Computed values

| Crystal | Symmetry | System | Theory | Remark | Result |
|---|---|---|---|---|---|
| CaSb2TiS6 | R3 | - | SevenNet-l3i5 (machine-learned potential) | without LO-TO splitting | top zone-centre optical mode 319 cm⁻¹ |
| Ni8GeSi7 | Cm | +1.6% biaxial strain in the (001) plane | AM05 | - | density of electronic states g(E) within roughly 0.4 eV on either side of the Fermi level 0.316 states/eV per atom |